Simulation summary

Formula; Symmetry; System; Functional; Remark; Result
beta-H2CoO2; -; two-dimensional structure, 1L; rev-vdW-DF2; -; "out-of-plane distance between the outermost atoms 4.104 Å; a 3.075 Å"
Zr3S4Se2; -; neutral Se vacancy (VSe) in a sheet, cell size N_atoms = 27; DFT (PBEsol); -; "out-of-plane distance between the outermost atoms 3.346 Å; mean outward relaxation of the nearest neighbours around the defect 0.318 Å; maximum atomic displacement in the host lattice 0.326 Å"
Hf3TaS3Se5; -; Cl on the S site (ClS) (site 3 of 3) in a sheet, Cl doping level: 16.7%; DFT (LDA); -; "out-of-plane distance between the outermost atoms 3.283 Å; average distance from the dopant site to its 3 nearest neighbors 2.592 Å; per-atom area change ΔA/A_0 -0.372 %"
HfSTe; -; neutral Hf vacancy (VHf) in a sheet, +2.4% in-plane biaxial strain, 36-atom supercell; DFT (PBEsol); -; "out-of-plane distance between the outermost atoms 3.353 Å; mean outward relaxation of the nearest neighbours around the defect 0.311 Å; maximum atomic displacement in the host lattice 0.311 Å"
lead dichloride; -; Te on the Cl site (TeCl) in a sheet, Te doping level: 12.5%; DFT (PBEsol); -; "out-of-plane distance between the outermost atoms 3.597 Å; average distance from the dopant site to its 3 nearest neighbors 3.119 Å; per-atom area change ΔA/A_0 -0.694 %"
GeBi2Te4; -; neutral Bi vacancy (VBi) (site 1 of 2) in a sheet, +1% in-plane biaxial strain, 28-atom supercell; DFT (PBEsol); -; "out-of-plane distance between the outermost atoms 10.90 Å; mean outward relaxation of the nearest neighbours around the defect -0.063 Å; maximum atomic displacement in the host lattice 0.433 Å"
NbMoReS6; -; neutral S vacancy (next to 2 Mo and 1 Nb) in a sheet, 27-atom cell; DFT (r2SCAN); -; "out-of-plane distance between the outermost atoms 3.186 Å; mean outward relaxation of the nearest neighbours around the defect -0.016 Å; maximum atomic displacement in the host lattice 0.074 Å"
titanium dihydride; -; thin film exposing the (101) face, thickness ~8 Å, F replacing the outermost H atoms; DFT (PBEsol); -; "out-of-plane distance between the outermost atoms 7.392 Å; nearest-neighbor distance between a substituted site and the rest of the film 2.112 Å"
ordered W0.5Mo0.5S2; -; neutral S on the W site (SW) in a sheet, cell size N_atoms = 36; DFT (PBE); -; "out-of-plane distance between the outermost atoms 3.157 Å; mean outward relaxation of the nearest neighbours around the defect 0.067 Å; maximum atomic displacement in the host lattice 0.111 Å"
TiAsCl; -; neutral Cl vacancy (VCl) in a sheet, cell size N_atoms = 36; DFT (PBEsol); -; "out-of-plane distance between the outermost atoms 3.164 Å; mean outward relaxation of the nearest neighbours around the defect 0.286 Å; maximum atomic displacement in the host lattice 0.320 Å"
boron arsenide; P63/mmc, no. 194; two-dimensional structure, 4 ML; rev-vdW-DF2; doubtful; out-of-plane distance between the outermost atoms 11.03 Å
Ga6Se3Te2S; -; neutral Se vacancy (VSe) (site 2 of 2) in a sheet, cell size N_atoms = 36; DFT (PBEsol); -; "out-of-plane distance between the outermost atoms 5.005 Å; mean outward relaxation of the nearest neighbours around the defect -0.262 Å; maximum atomic displacement in the host lattice 0.314 Å"
C; -; B substituting for C in a sheet, 1.85% B; DFT (PBE); -; "out-of-plane distance between the outermost atoms 0.000 Å; average distance from the dopant site to its 3 nearest neighbors 1.489 Å; per-atom area change ΔA/A_0 0.592 %"
BiSb3SeTe5; -; neutral Te vacancy (VTe) (site 2 of 5) in a sheet, cell size N_atoms = 20; DFT (PBEsol); -; "out-of-plane distance between the outermost atoms 7.319 Å; mean outward relaxation of the nearest neighbours around the defect -0.071 Å; maximum atomic displacement in the host lattice 0.206 Å"
Bi5SbSeTe8; -; neutral Se on the Te site (SeTe) (site 3 of 8) in a sheet, cell size N_atoms = 30; DFT (PBEsol); -; "out-of-plane distance between the outermost atoms 7.429 Å; mean outward relaxation of the nearest neighbours around the defect -0.096 Å; maximum atomic displacement in the host lattice 0.137 Å"
zinc(II) selenide; P4/nmm, no. 129; two-dimensional structure, 4 ML; PBE+D3(BJ); doubtful; "out-of-plane distance between the outermost atoms 18.67 Å; average interlayer spacing 5.224 Å"
HfTaSe4; -; Cl on the Se site (ClSe) (next to 1 Hf and 2 Ta) in a sheet, 6.25% Cl-doped, at an in-plane biaxial strain of -3%; DFT (PBE); -; "out-of-plane distance between the outermost atoms 3.456 Å; average distance from the dopant site to its 3 nearest neighbors 2.667 Å; per-atom area change ΔA/A_0 0.000 %"
GeAsSe; -; neutral As vacancy (VAs) in a sheet, cell size N_atoms = 24; DFT (r2SCAN); -; "out-of-plane distance between the outermost atoms 3.659 Å; mean outward relaxation of the nearest neighbours around the defect -0.011 Å; maximum atomic displacement in the host lattice 0.855 Å"
NbMoS4; -; As substituting for S (next to 2 Mo and 1 Nb) in a sheet, 12.5% As; DFT (PBEsol); -; "out-of-plane distance between the outermost atoms 3.401 Å; average distance from the dopant site to its 3 nearest neighbors 2.604 Å; per-atom area change ΔA/A_0 -0.561 %"
ScBiSb2Te6; -; neutral Te vacancy (VTe) (site 2 of 6) in a sheet, cell size N_atoms = 20; DFT (PBEsol); -; "out-of-plane distance between the outermost atoms 7.254 Å; mean outward relaxation of the nearest neighbours around the defect -0.094 Å; maximum atomic displacement in the host lattice 0.241 Å"
VCr2SeSTe4; -; neutral vanadium on the Cr site (6-fold site) in a sheet, cell size N_atoms = 27; DFT (PBEsol); "not the ground state; doubtful"; "out-of-plane distance between the outermost atoms 3.797 Å; mean outward relaxation of the nearest neighbours around the defect 0.028 Å; maximum atomic displacement in the host lattice 0.120 Å"
antimony tritelluride; -; Si on the Sb site (SiSb) in a sheet, Si doping level: 25%; DFT (PBE); -; "out-of-plane distance between the outermost atoms 7.372 Å; average distance from the dopant site to its 6 nearest neighbors 2.899 Å; per-atom area change ΔA/A_0 -4.697 %"
ordered WSe1.5S0.5; -; As on the S site (AsS) in a sheet, As doping level: 25%; DFT (PBEsol); -; "out-of-plane distance between the outermost atoms 3.502 Å; average distance from the dopant site to its 3 nearest neighbors 2.564 Å; per-atom area change ΔA/A_0 0.315 %"
platinum diselenide; -; Bi on the Pt site (BiPt) in a sheet, Bi doping level: 25%; DFT (PBE); -; "out-of-plane distance between the outermost atoms 2.919 Å; average distance from the dopant site to its 6 nearest neighbors 2.847 Å; per-atom area change ΔA/A_0 3.031 %"